Computed values

| Formula | System | Method | Remark | Result |
|---|---|---|---|---|
| gaseous CoI(CO)3 | name: tricarbonyliodocobalt | ωB97M-V//ωB97X-D3(BJ) | - | Co(3d) character of the attached electron's orbital at the anion's equilibrium geometry 65 %; C(2p) character of the attached electron's orbital at the anion's equilibrium geometry 12 %; I(5p) character of the attached electron's orbital at the anion's equilibrium geometry 9 %; O(2p) character of the attached electron's orbital at the anion's equilibrium geometry 6 %; C(2s) character of the attached electron's orbital at the anion's equilibrium geometry 4 %; excess-electron orbital RMS radius (optimised anion) 1.6 Å |
| isolated system of one neutral palladium atom and one neutral tin atom | lowest-lying state found, measured from the free-atom dissociation limit | scalar-relativistic Hartree-Fock | not checked against measurements | E_int at R = 0.8 Å 643.6 eV; E_int at R = 0.9 Å 405.7 eV; E_int at R = 1 Å 262.1 eV; E_int at R = 1.1 Å 171.7 eV; E_int at R = 1.2 Å 112.6 eV; E_int at R = 1.3 Å 72.76 eV |
| SiO2(101) (α-cristobalite, 4.9 F/nm²) | etch step (*O)SiF3 + H2O(g) → *OH + SiF3(OH)(g) (H2O breaking the last Si-O back bond; once the site has reacted with 2 HF), 1.63 nm² surface cell | r2SCAN+rVV10 | - | O–H distance of the newly created bond at the product geometry 0.96 Å |
| single Ru adatom on a free-standing pristine 1T-PtS2 monolayer | - | r2SCAN+rVV10 | this method missed its lab check; may not be converged | E_ads at the most favorable site, referenced to the isolated atom, positive for binding 3.88 eV; ETS − E_free atom for penetration through the sheet -1.75 eV; relative energy of the deepest site (zero: Ru atom in its bulk) 2.79 eV; energy relative to bulk Ru at the transition state for passing through 4.92 eV |